At the r²SCAN+rVV10 level, layered hexagonal (held flat) AlN with Lu on 16.7% of the cation sites (clamped to the wurtzite phase's (0001) plane at -3% biaxial strain, one quasi-random Al40Lu8N48 cell) shows an effective CN of Al of 3.2, a d_mean(Al), bond length of 1.778 angstrom, an effective CN of Lu of 4.0, a d_mean(Lu), bond length of 2.094 angstrom, an effective CN of N of 3.0 and a d_mean(N), bond length of 1.795 angstrom.
According to r²SCAN+rVV10, wurtzite AlN with substitutional Zn (2.08% of cations) and substitutional O (2.08% of anions) (unstressed, disorder represented by a single Al₄₇ZnN₄₇O quasirandom cell) has an effective CN of Al of 4.0, a d_mean(Al), bond length of 1.888 angstrom, an effective CN of Zn of 3.6, a d_mean(Zn), bond length of 1.994 angstrom, an effective CN of N of 4.0 and a d_mean(N), bond length of 1.889 angstrom.
At the r²SCAN+rVV10 level, Zr-doped zinc-blende Al₀.₇₅Sc₀.₂₅N (6.25% of cation sites) with 2.08% compensating cation vacancies (unstressed, disorder represented by a single Al₃₂Sc₁₂Zr₃N₄₈ quasirandom cell) shows an effective CN of Al of 4.0, a d_mean(Al), bond length of 1.911 angstrom, an effective CN of Sc of 4.0, a d_mean(Sc), bond length of 2.067 angstrom, an effective CN of Zr of 3.9 and a d_mean(Zr), bond length of 2.048 angstrom.
According to r²SCAN+rVV10, the polar Pca2₁ phase of Hf₀.₅Zr₀.₅O₂ with 6.25 cat.% Al and compensating vacancies on 1.56% of O sites (polar-phase (111) in-plane lattice, ε_∥ = -1%, this phase in its lowest-energy epitaxial orientation, single quasirandom Hf₁₅Zr₁₅Al₂O₆₃ supercell) has an effective CN of Al of 4.9, a d_mean(Al), bond length of 1.889 angstrom, an effective CN of Hf of 6.6, a d_mean(Hf), bond length of 2.120 angstrom, an effective CN of Zr of 6.5 and a d_mean(Zr), bond length of 2.130 angstrom.
At the r²SCAN+rVV10 level, tetragonal (P42/nmc) HfO2 with Al on 6.25% of the cation sites and Ta on 6.25% of the cation sites (clamped to the polar phase's (001) plane at -2% biaxial strain, in its own lowest orientation, one quasi-random Hf28Al2Ta2O64 cell) (remark: the tetragonal cell is distorted, and is tetragonal only on average) shows an effective CN of Al of 4.0, a d_mean(Al), bond length of 1.796 angstrom, an effective CN of Hf of 6.3, a d_mean(Hf), bond length of 2.108 angstrom, an effective CN of Ta of 6.2 and a d_mean(Ta), bond length of 2.024 angstrom.
According to r²SCAN+rVV10, planar-constrained hexagonal h-Al₀.₇₅Sc₀.₂₅N with 16.7% of the cations replaced by Ga (ε_xx = ε_yy = +1% referred to the wurtzite phase's (0001) plane, one SQS realization, Al₂₈Sc₁₂Ga₈N₄₈) has an effective CN of Al of 3.6, a d_mean(Al), bond length of 1.868 angstrom, an effective CN of Ga of 3.4, a d_mean(Ga), bond length of 1.893 angstrom, an effective CN of Sc of 4.4 and a d_mean(Sc), bond length of 2.054 angstrom.
According to r²SCAN+rVV10, tetragonal HfO₂ (P42/nmc) whose cation sites are 3.12% Al and 3.12% Gd and whose O sites are 1.56% vacant for charge compensation (unstressed, disorder represented by a single Hf₃₀AlGdO₆₃ quasirandom cell) (remark: the tetragonal cell is distorted, and is tetragonal only on average) has an effective CN of Al of 4.0, a d_mean(Al), bond length of 1.773 angstrom, an effective CN of Hf of 6.6, a d_mean(Hf), bond length of 2.130 angstrom, an effective CN of Gd of 7.5 and a d_mean(Gd), bond length of 2.340 angstrom.
According to r²SCAN+rVV10, wurtzite Al₀.₇₅Sc₀.₂₅N with 2.08% Y on the cation sublattice (unstressed, disorder represented by a single Al₃₅Sc₁₂YN₄₈ quasirandom cell) has an effective CN of Al of 4.0, a d_mean(Al), bond length of 1.904 angstrom, an effective CN of Sc of 4.0, a d_mean(Sc), bond length of 2.075 angstrom, an effective CN of Y of 4.0 and a d_mean(Y), bond length of 2.187 angstrom.
At the r²SCAN+rVV10 level, wurtzite AlN with 8.33% Gd on the cation sublattice ((0001) film, -2% epitaxial strain, one Al₄₄Gd₄N₄₈ SQS supercell) shows an effective CN of Al of 4.0, a d_mean(Al), bond length of 1.882 angstrom, an effective CN of Gd of 4.0, a d_mean(Gd), bond length of 2.196 angstrom, an effective CN of N of 3.8 and a d_mean(N), bond length of 1.889 angstrom.
At the r²SCAN+rVV10 level, wurtzite Al0.67Sc0.33N with B on 16.7% of the cation sites ((0001) film at -1% biaxial strain, one quasi-random Al24Sc16B8N48 cell) shows an effective CN of Al of 4.0, a d_mean(Al), bond length of 1.891 angstrom, an effective CN of Sc of 4.1, a d_mean(Sc), bond length of 2.084 angstrom, an effective CN of B of 3.2 and a d_mean(B), bond length of 1.536 angstrom.
According to r²SCAN+rVV10, antipolar orthorhombic (Pbca) Hf0.5Zr0.5O2 with Al on 6.25% of the cation sites, compensating vacancies on 1.56% of the O sites and uncompensated vacancies on 1.56% of the O sites (stress-free, one quasi-random Hf15Zr15Al2O62 cell) has an effective CN of Al of 4.9, a d_mean(Al), bond length of 1.907 angstrom, an effective CN of Hf of 6.8, a d_mean(Hf), bond length of 2.131 angstrom, an effective CN of Zr of 6.4 and a d_mean(Zr), bond length of 2.137 angstrom.
According to r²SCAN+rVV10, planar-constrained hexagonal h-AlN with 16.7% of the cations replaced by B (unstressed, disorder represented by a single Al₄₀B₈N₄₈ quasirandom cell) has an effective CN of Al of 3.8, a d_mean(Al), bond length of 1.887 angstrom, an effective CN of B of 2.8, a d_mean(B), bond length of 1.514 angstrom, an effective CN of N of 3.0 and a d_mean(N), bond length of 1.746 angstrom.